Calculated properties

| Crystal | Symmetry | System | Method | Remark | VBM depth below vacuum [eV] |
|---|---|---|---|---|---|
| hexagonal WSeTe | P63mc, #186 | freestanding sheet, 1-layer-thick film | HSEsol | doubtful | 5.02 |